DFT results

| Formula | System | Functional | Remark | Result |
|---|---|---|---|---|
| wurtzite GaN co-doped with Li (8.33% of cation sites) and Nb (8.33% of cation sites) | stress-free, single Ga40Li4Nb4N48 special quasirandom structure, lowest-barrier path found without constraints for polarization reversal in 48 formula units | DFT (r2SCAN) | not checked against measurements | energy barrier for polarization reversal 84.2 meV per formula unit |
| wurtzite AlN with In on 33.3% of the cation sites | (0001) film at -2% biaxial strain, one quasi-random Al32In16N48 cell, lowest unconstrained path found for polarization reversal in 48 formula units | HSE06 on r²SCAN+rVV10 geometries | not checked against measurements | energy barrier for polarization reversal 91.9 meV per formula unit |
| Y-doped ferroelectric orthorhombic HfO2 (Pca2_1, 12.5% of cation sites) with charge-compensating vacancies on 3.12% of the O sites and the dopants successively filling adjacent cation planes perpendicular to the a axis | Hf28Y4O62 cell at zero stress, most favorable ferroelectric switching path found without constraints in 32 formula units | DFT-LDA | not checked against measurements | energy barrier for polarization reversal 47.0 meV per formula unit |
| In,Nb-codoped polar orthorhombic Hf0.5Zr0.5O2 (Pca2₁) with 12.5% In and 12.5% Nb on the cation sites | zero external stress, one special quasi-random Hf12Zr12In4Nb4O64 cell, domain-wall-free switching with interchange of the spacer and polar layers | HSE06 on r²SCAN+rVV10 geometries | not checked against measurements; may be too low, as this method's own top may lie elsewhere; another path to the same state is lower | energy barrier for polarization reversal 17.1 meV per formula unit |
| polar o-phase HfO2 with Ce on 12.5% of cation sites, the dopants occupying neighbouring cation planes one after another, perpendicular to the Pca2_1 c axis | free of stress, Hf28Ce4O64 per cell, coherent 180° polarization switching through the tetragonal (t) phase | r²SCAN+rVV10 | not checked against measurements | energy barrier for polarization reversal 52.3 meV per formula unit; energy of the switched state relative to the initial state, with the dopant sites unchanged 0.0 meV per formula unit; ferroelectric polarization Ps along c, half of the total reversal 2P_s 48.6 μC/cm² |
| polar orthorhombic (space group No. 29) HfO2 with Sn on 6.25% of cation sites and uncompensated V_O on 3.12% of the O sublattice | zero stress, single Hf30Sn2O62 SQS, homogeneous polarization switching via the tetragonal phase | DFT (PBEsol) | not checked against measurements; the tetragonal structure is distorted | energy barrier for polarization reversal 75.6 meV per formula unit; energy of the switched state relative to the initial state, with the dopant sites unchanged 56.6 meV per formula unit; ferroelectric polarization Ps along c, half of the total reversal 2P_s 45.8 μC/cm² |
| polar orthorhombic (Pca21) HfO2 with Ni on 6.25% of the cation sites and compensating vacancies on 3.12% of the O sites | stress-free, one quasi-random Hf30Ni2O62 cell, lowest unconstrained path found for polarization reversal in 32 formula units | r²SCAN+rVV10 | not checked against measurements; an electronic state is unsure | energy barrier for polarization reversal 43.5 meV per formula unit |
| polar o-HfO2 with 6.25% of the cations replaced by Be and 3.12% of the O sites left vacant as compensation | stress-free, single Hf30Be2O62 special quasirandom structure, lowest-barrier path found without constraints for polarization reversal in 32 formula units | r²SCAN+rVV10 | not checked against measurements | energy barrier for polarization reversal 41.4 meV per formula unit |
| wurtzite GaN with Sc on 50% of the cation sites | (0001) film at +1% biaxial strain, one quasi-random Ga24Sc24N48 cell, uniform polarization reversal through the layered hexagonal structure | DFT (r2SCAN) | not checked against measurements | energy barrier for polarization reversal 142.0 meV per formula unit; energy of the switched state relative to the initial state, with the dopant sites unchanged 2.0 meV per formula unit |
| ZrO2, polar orthorhombic phase (Pca21) | biaxial strain +2% in the (001) film plane, domain-wall-free polarization switching through the t-phase | RPA@r²SCAN on r²SCAN+rVV10 geometries | not checked against measurements | energy barrier for polarization reversal 47.7 meV per formula unit |
| cadmium-doped wurtzite ZnO (50% of cation sites) | stress-free, single Zn24Cd24O48 special quasirandom structure, lowest-barrier path found without constraints for polarization reversal in 48 formula units | DFT (r2SCAN) | not checked against measurements | energy barrier for polarization reversal 47.7 meV per formula unit |
| Gd,Ta-codoped polar orthorhombic ZrO2 (Pca2₁) with 6.25% Gd and 6.25% Ta on the cation sites | stress-free, single Zr28Gd2Ta2O64 special quasirandom structure, lowest-barrier path found without constraints for polarization reversal in 32 formula units | r²SCAN+rVV10 | not checked against measurements; its saddle is one of uniform reversal | energy barrier for polarization reversal 29.3 meV per formula unit |
| magnesium-doped wurtzite ZnO (66.7% of cation sites) | film orientation (0001), biaxial strain +1%, one Mg32Zn16O48 SQS, switching path: uniform, via layered hexagonal | DFT-LDA | not checked against measurements | energy barrier for polarization reversal 78.7 meV per formula unit; energy of the switched state relative to the initial state, with the dopant sites unchanged -0.3 meV per formula unit |
| polar orthorhombic (Pca21) Hf0.5Zr0.5O2 | (001) film at +1% biaxial strain, one quasi-random Hf16Zr16O64 cell, lowest unconstrained path found for polarization reversal in 32 formula units | HSE06 on r²SCAN+rVV10 geometries | not checked against measurements; the path passes a structure below both polar states; the saddle is unconfirmed | energy barrier for polarization reversal 11.8 meV per formula unit |
| polar o-HfO2 with 6.25% of the cations replaced by Sc and 1.56% of the O sites left vacant as compensation | (001) epitaxial film, biaxial strain of -3%, alloy modelled by one Hf30Sc2O63 SQS, spatially uniform switching via a tetragonal structure | HSE06 on r²SCAN+rVV10 geometries | not checked against measurements | energy barrier for polarization reversal 60.3 meV per formula unit |
| boron-doped wurtzite AlN (16.7% of cation sites) | zero pressure, single Al40B8N48 SQS realization, uniform (no nucleation or domain walls) switching through the layered hexagonal structure | DFT-LDA | not checked against measurements | energy barrier for polarization reversal 291.5 meV per formula unit; energy of the switched state relative to the initial state, with the dopant sites unchanged 1.2 meV per formula unit |
| polar o-HfO2 with 12.5% of the cations replaced by Sc and 3.12% of the O sites left vacant as compensation | zero external stress, one special quasi-random Hf28Sc4O62 cell, domain-wall-free switching with interchange of the spacer and polar layers | HSE06 on r²SCAN+rVV10 geometries | not checked against measurements | energy barrier for polarization reversal 58.6 meV per formula unit |
| lanthanum-doped wurtzite Al0.67Sc0.33N (8.33% of cation sites) | film orientation (0001), biaxial strain -1%, one Al28Sc16La4N48 SQS, switching path: uniform, via layered hexagonal | HSE06 on r²SCAN+rVV10 geometries | not checked against measurements | energy barrier for polarization reversal 367.2 meV per formula unit |
| polar orthorhombic (space group No. 29) Hf0.5Zr0.5O2 with Sn on 6.25% of cation sites and uncompensated V_O on 1.56% of the O sublattice | stress-free, single Hf15Zr15Sn2O63 special quasirandom structure, lowest-barrier path found without constraints for polarization reversal in 32 formula units | r²SCAN+rVV10 | not checked against measurements; may be too low; the saddle is unconfirmed; a path that begins at a vacancy wasn't tried | energy barrier for polarization reversal 74.5 meV per formula unit |
| polar orthorhombic (Pca21) Hf0.5Zr0.5O2 with Gd on 6.25% of the cation sites and compensating vacancies on 1.56% of the O sites | (001) film at -2% biaxial strain, one quasi-random Hf15Zr15Gd2O63 cell, uniform polarization reversal through the tetragonal structure | DFT (r2SCAN) | not checked against measurements | energy barrier for polarization reversal 47.6 meV per formula unit; energy of the switched state relative to the initial state, with the dopant sites unchanged 24.0 meV per formula unit; ferroelectric polarization Ps along c, half of the total reversal 2P_s 52.7 μC/cm² |
| w-AlN:Y with Y at 8.33% of cation sites, located in every other (0001) cation plane | Al44Y4N48 cell at zero stress, most favorable ferroelectric switching path found without constraints in 48 formula units | DFT-LDA | not checked against measurements | energy barrier for polarization reversal 83.7 meV per formula unit |
| polar o-Hf0.5Zr0.5O2 with 6.25% of the cations replaced by La and 1.56% of the O sites left vacant as compensation | biaxially strained (0%) (111) film, single Hf15Zr15La2O63 SQS, coherent polarization reversal, O-crossing path through Pbcm (cation planes traversed) | DFT-LDA | not checked against measurements | energy barrier for polarization reversal 137.0 meV per formula unit; energy of the switched state relative to the initial state, with the dopant sites unchanged 4.6 meV per formula unit; ferroelectric polarization Ps along c, half of the total reversal 2P_s 65.4 μC/cm² |
| lutetium-doped wurtzite GaN (8.33% of cation sites) | film orientation (0001), biaxial strain +2%, one Ga44Lu4N48 SQS, switching path: uniform, via layered hexagonal | r²SCAN+rVV10 | not checked against measurements | energy barrier for polarization reversal 418.3 meV per formula unit; energy of the switched state relative to the initial state, with the dopant sites unchanged 0.1 meV per formula unit; ferroelectric polarization Ps along c, half of the total reversal 2P_s 120.6 μC/cm² |
| yttrium-doped wurtzite Al0.75Sc0.25N (8.33% of cation sites) | (0001) layer, 0% biaxial strain, one quasi-random Al32Sc12Y4N48 structure, lowest polarization-inversion path found with no constraint on the path, 48 formula units | r²SCAN+rVV10 | not checked against measurements | energy barrier for polarization reversal 65.4 meV per formula unit |
| HfO2, polar orthorhombic phase (Pca21) | (011)-oriented film under -3% epitaxial (biaxial) strain, coherent switching in which polar and spacer layers interchange | DFT (r2SCAN) | not checked against measurements | energy barrier for polarization reversal 65.5 meV per formula unit; ferroelectric polarization Ps along c, half of the total reversal 2P_s 58.3 μC/cm² |
| wurtzite AlN co-doped with Ca (12.5% of cation sites) and Si (12.5% of cation sites) | stress-free, single Al36Ca6Si6N48 special quasirandom structure, lowest-barrier path found without constraints for polarization reversal in 48 formula units | HSE06 on r²SCAN+rVV10 geometries | not checked against measurements | energy barrier for polarization reversal 64.5 meV per formula unit |
| polar o-ZrO2 with 12.5% of the cations replaced by B and 3.12% of the O sites left vacant as compensation | zero stress, single Zr28B4O62 SQS, homogeneous polarization switching via the tetragonal phase | r²SCAN+rVV10 | not checked against measurements; the polar phase is strongly distorted; the band's highest image may be no saddle; the tetragonal structure is distorted | energy barrier for polarization reversal 63.6 meV per formula unit |
| wurtzite Al0.75Sc0.25N with Y on 8.33% of the cation sites | stress-free, one quasi-random Al32Sc12Y4N48 cell, lowest unconstrained path found for polarization reversal in 48 formula units | HSE06 on r²SCAN+rVV10 geometries | not checked against measurements | energy barrier for polarization reversal 60.0 meV per formula unit |
| silicon-doped Hf0.5Zr0.5O2 in the polar Pca2_1 phase, Si on 6.25% of cation sites | biaxially strained (0%) (111) film, single Hf15Zr15Si2O64 SQS, coherent polarization reversal, O-crossing path through Pbcm (cation planes traversed) | HSE06 on r²SCAN+rVV10 geometries | not checked against measurements | energy barrier for polarization reversal 213.0 meV per formula unit |
| N-substituted o-HfO2 (Pca2₁, polar) with N on 3.12% of anion sites and compensating vacancies on 1.56% of O sites | Hf32O61N2 cell at zero stress, most favorable ferroelectric switching path found without constraints in 32 formula units | DFT-LDA | not checked against measurements | energy barrier for polarization reversal 51.9 meV per formula unit |
| cerium-doped Hf0.5Zr0.5O2 in the polar Pca2_1 phase, Ce on 6.25% of cation sites | (111) epitaxial film, biaxial strain of -1%, alloy modelled by one Hf15Zr15Ce2O64 SQS, spatially uniform switching via a tetragonal structure | r²SCAN+rVV10 | not checked against measurements | energy barrier for polarization reversal 54.1 meV per formula unit; energy of the switched state relative to the initial state, with the dopant sites unchanged 6.0 meV per formula unit; ferroelectric polarization Ps along c, half of the total reversal 2P_s 53.7 μC/cm²; spontaneous polarization along the film normal 31.7 μC/cm² |
| Pca2_1 HfO2:Ta with 12.5% Ta and 3.12% charge-compensating vacancies, both on the cation sublattice | zero stress, single Hf27Ta4O64 SQS, homogeneous polarization switching via the tetragonal phase | DFT (r2SCAN) | not checked against measurements; the tetragonal structure is distorted | energy barrier for polarization reversal 70.2 meV per formula unit; energy of the switched state relative to the initial state, with the dopant sites unchanged 3.2 meV per formula unit; ferroelectric polarization Ps along c, half of the total reversal 2P_s 53.3 μC/cm² |